Computed values

Within RPBE on r²SCAN geometries, a La_W center in WSi2 (I4/mmm, #139) (remark: not checked against measurements; may not be converged with the cell's size) is found to have a solution energy (against bulk La and bulk W) of 5.58 eV.
monoclinic (P21/c) HfO2 with Sc on 6.25% of the cation sites and compensating vacancies on 1.56% of the O sites (clamped to the polar phase's (111) plane at 0% biaxial strain, in its own lowest orientation, one quasi-random Hf30Sc2O63 cell) was studied in r2SCAN (remark: not checked against measurements), where its shortest edge of the pseudocubic cell equals 5.059 Å, its middle edge of the pseudocubic cell equals 5.173 Å and its longest edge of the pseudocubic cell equals 5.396 Å.